Simulation summary

Fe₃Cu₂Co₂ in C2/m was studied in MACE-MPA-0 (machine-learned potential), where its bulk modulus equals 151 GPa.

Within SevenNet-0 (machine-learned potential), CO₂ in Fm3̄m (remark: doubtful: it includes the strain energy of another functional's geometry) is found to have a formation energy of 1.9 eV per atom.

When Mg2Ge (Fm-3m) is measured, the band gap is 0.55 eV (polycrystal, thermal gap, extrapolated to 0 K). Within GGA-PBEsol, antifluorite Mg2Ge in Fm-3m (remark: doubtful: the gap is so narrow that the bands may be crossed or inverted) is found to have a theoretical band gap of 0.1 eV.

Ti₃Ga₅ in Pmmm was studied in AM05, where its density of states within about 0.2 eV of the Fermi level equals 0.542 states/eV per atom.